Computed values

According to ωB97M-V//r2SCAN+rVV10, the reaction Cl* + H* → HCl(g) (recombinative desorption) with one atom from each of two neighbouring top atoms that aren't dimerised (GeH-Cl and GeH-H) on otherwise H-covered Si(001)-2×1 (2.36 nm² cell) (remark: not checked against measurements; the surface rearranged as it relaxed) has a ΔE_rxn (separated products) of 0.48 eV, an energy change of reaction up to the adsorbed products of 0.33 eV and an E_des of the gaseous product of 0.15 eV.

According to CCSD(T)//ωB97X-D3(BJ), dissociative ionization of gaseous ZnH(NH2) to ZnH⁺ + NH2 + 2e⁻ by electron impact (remark: not checked against measurements) has an E_th (thermochemical, 0 K) of 11.55 eV.

At the one-shot HSE06 on r2SCAN+rVV10 orbitals and geometries level, a free-standing (-111) film of 6 cation layers cut from monoclinic (P21/c) HfO2 (bare, doped with 1 Ta for Hf and 1 N for O per 44 Å² cell, dopants in the middle layers) (remark: not checked against measurements; the k-mesh can miss a band edge) shows an ionisation energy I measured to the upper of the slab's two vacuum levels of 7.60 eV, an ionization energy of the surface with the lower vacuum level of 7.45 eV, an E_EA on the high-vacuum-level side of the film of 2.57 eV, an E_vac − E_CBM on the side where the vacuum level is lower of 2.41 eV and a calculated energy band gap (counting any surface states) of 5.03 eV.

At the LAK on r2SCAN geometries level, a Zn atom (neighbours O at 1.88, 1.91, 2.08 and 2.39 Å; nearest metal Zn at 3.08 Å; 2.67 Å from the defect) at interstitial H (charge +1; as a hydroxyl; nearest metals Zn at 2.6 Å, Ga at 2.6 Å, Zn at 2.7 Å, In at 2.8 Å and In at 3.2 Å) in a-InGaZnO4 obtained at a quenching rate of 3 K ps⁻¹ (remark: such values missed their lab check; a learned potential made the glass; includes a lasting rearrangement of the glass; the sign means little, as η is near 1) shows a nuclear quadrupole coupling constant C_Q of ⁶⁷Zn of 44.5 MHz and an EFG asymmetry parameter η of 0.86.

According to DD-RSH-CAM, N on F's site in rhombohedral YOF (R-3m) has a minimum N–O interatomic distance in charge state +1 of 1.39 angstrom, a displacement of N from the lattice site in charge state +1 of 1.25 angstrom, a minimum N–Y interatomic distance in charge state -1 of 2.34 angstrom, a displacement of N from the lattice site in charge state -1 of 0.02 angstrom, a minimum N–Y interatomic distance in charge state -2 of 2.21 angstrom and a displacement of N from the lattice site in charge state -2 of 0.04 angstrom.

According to B2GP-PLYP-D3(BJ)//ωB97X-D3(BJ), the gas-phase dissociative electron attachment e⁻ + BH2(OEt) → BH2 + OEt⁻ (remark: not checked against measurements) has an E_th (thermochemical, 0 K) of 4.35 eV.

According to r2SCAN-D4//rev-vdW-DF2, solid Ga(thf)Cl3 (crystalline molecular solid, P21/m symmetry, primitive-cell Z = 2) (remark: the same calculation in rev-vdW-DF2 missed its lab check on differences between like compounds) has a sublimation energy excluding zero-point and thermal contributions of 88.6 kJ mol⁻¹, a Δ_subH at 298 K of 83.5 kJ mol⁻¹ and a dispersion component (D4) of the static energy of sublimation of 44.0 kJ mol⁻¹.

At the transition-state theory on rev-vdW-DF2//r2SCAN+rVV10 level, the reaction AlMe2(OiPr) → AlMe(OiPr)* + Me* (AlMe2(OiPr) = isopropoxodimethylaluminium) at a full inhibitor layer of acetic acid (bound by AcOH → C2H3O2* + ½ H2; 6.7 per nm²) on pristine Cu(111) (supercell area 1.48 nm², p_gas = 10 Pa) (remark: not checked against measurements; a higher saddle may lie on the way; an unconfirmed saddle; the inhibitors move aside, over an unknown barrier; with estimated vibrations) shows a base-10 logarithm of the per-site net rate in s⁻¹ at 150 °C, assuming no competing reactions of -10.5, a base-10 logarithm of the per-site net rate in s⁻¹ at 250 °C, assuming no competing reactions of -8.9 and a base-10 logarithm of the per-site net rate in s⁻¹ at 350 °C, assuming no competing reactions of -7.7.

According to HSE06+D3(BJ), a regular B-N bond near the interface of h-BN on monolayer WSe2 (1.9 Å into the h-BN from interface 1, total charge 0, reaction: among the atoms of B-N + H2, a step that breaks H-H and forms B-H and N-H) (remark: one path at one site in one model; may include a change elsewhere in the stack; not checked against measurements) has an initial-state energy relative to the isolated neutral site and gas-phase H2 of 1.15 eV and an E_FS − E(site⁰) − E(H2, gas) of 2.46 eV.

According to dielectric-dependent range-separated hybrid r2SCAN, 1T-PtSe2 (monolayer, free-standing), defect: Ti adatom (remark: a charge is only barely stable) has a favoured charge state q for E_F in the middle of the gap of 0.00 e, a most positive thermodynamically stable charge of 2 e and a lowest accessible stable charge state q of -1 e.

At the B3LYP-D4/C-PCM level, the first transition state in the aqueous cleavage of the W-O bond of WO2(OH)-OWO2OH (a cluster model of WO3) by H3PO4 (3 further explicit waters, etchant at 1 mol/L, a path on which the metal first binds the new group; at this point: W-O forms) shows a W–O distance to the leaving group of 1.834 angstrom, a magnitude of the imaginary frequency ν‡ of 58 cm^-1, a bond-forming W–O distance of 3.028 angstrom and an angle between the incoming and leaving groups at the reaction center of 79 °.

According to DFT (r2SCAN), the magnesium–lithium complex (Mg_Zn–Li_i) in B4 ZnO (charge state +1) (remark: such values missed their lab check, which had only other elements) has a Zn 2p initial-state CLS (binding-energy scale, perfect-crystal reference) of one atom at a distance of 2.0 Å from the defect centre of 0.83 eV, an initial-state Zn 2p core-level binding-energy shift relative to the perfect crystal, averaged over 2 atoms 2.1 Å from the defect center of 0.74 eV, an initial-state ΔE_B(Zn 2p), defective minus perfect crystal, for a single atom 3.9 Å from the defect centre (lower signed value of 2 site types there) of 0.69 eV and a mean Zn 2p BE shift vs. defect-free bulk in the initial-state approximation (2 atoms 3.9 Å from the defect centre, higher-valued of 2 groups at this distance) of 0.78 eV.

According to HSE06 + transition-state theory with r2SCAN prefactors, oxygen vacancy in amorphous gallium–zinc oxide (Ga:Zn atomic ratio 1:5) (150-atom supercell, sample 5) (remark: a learned potential made the glass; not checked against measurements) has a log10 defect diffusivity (cm²/s), 100 °C, E_F at conduction band minimum, trapping at q = 0 of -24.1, a log10 defect diffusivity (cm²/s), 200 °C, E_F at conduction band minimum, trapping at q = 0 of -19.0, a log10 defect diffusivity (cm²/s), 300 °C, E_F at conduction band minimum, trapping at q = 0 of -15.8 and a log10 defect diffusivity (cm²/s), 400 °C, E_F at conduction band minimum, trapping at q = 0 of -13.5.

At the hybrid DFT (HSE06) level, a zirconium substitutional on silicon in β-Si3N4 (charge-neutral) (remark: its small supercell probably lowers the symmetry) shows a Zr–N distance to the 3 nearest N neighbors of 1.99 angstrom, a k_stretch(Zr–N) for the 3 nearest N atoms of 18.2 eV/Å², a d(Zr–N) for the 4th nearest N atom of 2.01 angstrom and a bond-stretching force constant k between Zr and its 4th closest N atom of 16.1 eV/Å².

At the CCSD(T)//ωB97X-D3(BJ) level, the CH3CHBr⁻ + H dissociation channel of electron attachment to an isolated C2H5Br molecule (parent molecule: bromoethane) (remark: not checked against measurements) shows an E_th (thermochemical, 0 K) of 3.42 eV.

At the r2SCAN+rVV10 level, polar Pca2₁ Hf0.5Zr0.5O2 containing Cd on 6.25% of cation sites together with compensating O-site vacancies on 3.12% of O sites (unstressed, one Hf15Zr15Cd2O62 SQS, +P to −P along the lowest unconstrained path located, 32 f.u. switched) (remark: not checked against measurements) shows a polarisation switching barrier of 29.5 meV per formula unit.

According to ωB97M-V//ωB97X-D3(BJ), gaseous C2H3Cl (name: chloroethylene) (remark: not checked against measurements; spin-contaminated; not a one-electron transition, so may not be a spectrum's first strong band; the ion is at best metastable) has a vertical photodetachment energy of the anion (loosely associated fragments) of 3.84 eV.

At the scalar-relativistic PBE0 level, an isolated Br⁰–Mo⁰ atom pair (lowest-energy electronic solution found, head-on encounter, energy as E_CM) (remark: not checked against measurements) shows a distance of closest approach r_0 at E = 1 eV of 1.871 angstrom, a distance of closest approach r_0 at E = 3 eV of 1.796 angstrom, a distance of closest approach r_0 at E = 10 eV of 1.635 angstrom, a distance of closest approach r_0 at E = 30 eV of 1.415 angstrom, a distance of closest approach r_0 at E = 100 eV of 1.139 angstrom and a distance of closest approach r_0 at E = 300 eV of 0.885 angstrom.

At the scalar-relativistic Hartree-Fock level, an isolated Sc⁰–Y⁰ atom pair (lowest electronic state found, relative to the separated-atom limit) (remark: not checked against measurements) shows an interaction potential at an internuclear distance of 1.2 Å of 61.86 eV, an interaction potential at an internuclear distance of 1.3 Å of 42.68 eV, an interaction potential at an internuclear distance of 1.4 Å of 29.78 eV, an interaction potential at an internuclear distance of 1.5 Å of 20.81 eV, an interaction potential at an internuclear distance of 1.6 Å of 14.56 eV and an interaction potential at an internuclear distance of 1.8 Å of 7.485 eV.

At the r2SCAN+rVV10 level, AlCl3 adsorbed on bare NiO(100) (coverage 0.73 per nm², intact) (remark: not checked against measurements; no Hubbard U) shows an adsorption energy relative to ½ Al2Cl6 of -2.38 eV.

According to DFT (r2SCAN), an In atom (bonded to 6 O; 3.84 Å from the defect) at an O vacancy (charge 0; the missing O was bonded to 3 In; nearest metals In at 1.9 Å, In at 2.4 Å, In at 3.1 Å, In at 3.7 Å and In at 3.8 Å) in amorphous In2O3 (remark: not checked against measurements; a learned potential made the glass; the structure isn't a minimum in HSE06; it may ionize in a larger cell; includes a lasting rearrangement of the glass; with the core hole its sign may differ) has an initial-state ΔBE(In 1s) vs. the In mean in the defect-free film of -0.16 eV and an initial-state chemical shift of the In 1s XPS binding energy from the same atom's defect-free value of 0.14 eV.

At the HSE06 on r2SCAN geometries level, an O atom (bonded to 4 In; 3.52 Å from the defect) at interstitial H (charge -1; as H on metal; nearest metals In at 1.9 Å, In at 2.1 Å, In at 3.6 Å, In at 3.7 Å and In at 3.8 Å) in amorphous In-Zn mixed oxide with a molar In-to-Zn ratio of 2:1 (remark: such values missed their lab check; a learned potential made the glass; usually not the lowest form at this charge) shows a ¹⁷O quadrupole coupling constant (C_Q) of 1.24 MHz.

At the r2SCAN+rVV10 level, RuO4 adsorbed on a full inhibitor layer of HCOOH (bound by HCOOH → CHO2* + ½ H2; 7.6 per nm²), less one molecule per cell, on pristine Ru(0001) (slab cell with a surface area of 1.57 nm²) (remark: the inhibitors move aside, over an unknown barrier) shows a shortest distance from the molecule's O to the surface's Ru of 1.93 angstrom, a height of the precursor's Ru relative to the undisturbed layer's topmost non-H atom of 0.7 angstrom and a sum of the Bader net atomic charges over the adsorbed molecule of -1.04 e.

According to PBEsol on HSE06 geometries, a nitrogen substitutional on oxygen in rutile GeO2 (charge 0, spin 1/2, about C2v symmetry, nucleus: Ge with 6 O at 1.88 to 1.91 Å, 4.35 Å from the atom with the most spin) has a ⁷³Ge NQCC (eQV_zz/h) of 12.4 MHz and a spin-up minus spin-down electron count in the atom's Voronoi cell of -0.001 electrons.